DFT results

The V(Ru)-Nᵢ associate in cubic RuAl (ruthenium monoaluminide) (Pm3̄m, cubic) was studied in PBEsol (remark: not checked against measurements), where its E_f − E_f,min for N sites, Ru-rich limit bounded by zero native defect formation energy equals 1.90 eV, its E_f − E_f,min for N sites, Al-rich limit bounded by zero native defect formation energy equals 0.76 eV and its E_f − E_f,min for N sites at mid-range chemical potentials equals 1.33 eV.